Simulation summary

formula, system, theory, remark, result
reaction iPr-dad* → CH3CH(CH3)NCHCH* + CH3CH(CH3)N* on Si-terminated NiSi2(111), "iPr-dad: 1,4-diisopropyl-1,4-diazabutadiene", rev-vdW-DF2, not checked against measurements, reaction energy (each species adsorbed separately) 0.41 eV
WF6* + Si* -> WF5* + SiF* step on the Si-terminated tetragonal WSi2(112) slab, -, optB88-vdW//rev-vdW-DF2, this method puts whole depositions too far uphill; the surface itself rearranges, reaction energy (each species adsorbed separately) -0.57 eV
decomposition of adsorbed SiCl3N(C(CH3)(NCH3))(CH3) to adsorbed Me-amd and SiCl3 on Si-terminated IrSi(011) (lattice parameters b < a < c), "Me-amd: N,N'-dimethylacetamidinate", optB88-vdW//rev-vdW-DF2, "not checked against measurements; a lower, chelated state may have been missed", reaction energy (each species adsorbed separately) -1.44 eV
scission of surface-bound Mo(C2H4)I3 into surface-bound MoI3 and C2H4 on Mo(110), -, r2SCAN+rVV10//rev-vdW-DF2, this method puts whole depositions too far uphill; a bond is so stretched that an adsorbate may be little more than its pieces, reaction energy (each species adsorbed separately) -0.32 eV
OOH* → O2* + H* on Rh(111), -, optB88-vdW//rev-vdW-DF2, not checked against measurements; a bond is so stretched that an adsorbate may be little more than its pieces, reaction energy (each species adsorbed separately) -0.38 eV
hydroxylated m-ZrO2(-111) surface (4.5 bridging OH/nm²), "reaction O-H* + MoCl5 → O-MoCl4* + HCl at a full inhibitor layer of butanethiol (bound by BuSH + OH* → C4H9S* + H2O; 3.0 per nm²), A = 1.33 nm² per cell", optB88-vdW//r2SCAN+rVV10, not checked against measurements, reaction energy (from the separated reactants to the separated products) -1.03 eV
decomposition of surface-bound SiI to I* and Si* on Si-terminated CoSi2 (111), -, optB88-vdW//rev-vdW-DF2, not checked against measurements, reaction energy (each species adsorbed separately) -0.12 eV
β-Si3N4(0001) with 6.0 OH and 6.0 NH per nm², "reaction O-H* + RuO4 → O-RuO3(OH)*, 1.50 nm² cell", rev-vdW-DF2//r2SCAN+rVV10, not checked against measurements; the slab has a lower form, "reaction energy (from the separated reactants to the adsorbed products, with the surface annealed) 0.63 eV"
the reaction CH3CHCH2* → CH2CHCH2* + H* on Si-terminated PtSi(011) (axes b < a < c), -, optB88-vdW//rev-vdW-DF2, not checked against measurements, reaction energy (each species adsorbed separately) 0.03 eV
H-terminated Si0.5Ge0.5(100)-(2×1) with one H per dimer atom, "etch step (*Ge)(*GeH)(*Si)SiH + F2(g) → (*GeH)(*Si)SiHF + *GeF (F2 breaking the Si-Ge back bond), 1.22 nm² surface cell, reaction at Si breaking its 2.40 Å bond, initial-state bond distances 1.49 Å (H), 2.36 Å (Si), 2.40 Å (Ge) and 2.45 Å (Ge)", r2SCAN+rVV10, not checked against measurements; one random arrangement of the alloy, reaction energy (from the separated reactants to the product) -6.31 eV
the reaction TiCl4* + AlH3* → AlH3Cl* + TiCl3* on Al-terminated γ-TiAl(110), -, optB88-vdW//rev-vdW-DF2, this method puts whole depositions too far uphill; a bond is so stretched that an adsorbate may be little more than its pieces, reaction energy (each species adsorbed separately) -0.14 eV
bare Ru(0001), "reaction [C4H9S]* + MoO2Cl2 → Cl* + [C4H9S]MoO2Cl* at a full inhibitor layer of butanethiol (bound by BuSH → C4H9S* + ½ H2; 5.7 per nm²), 1.57 nm² cell", rev-vdW-DF2//r2SCAN+rVV10, not checked against measurements; the separated products may be too high, reaction energy (from the separated reactants to the separated products) 1.35 eV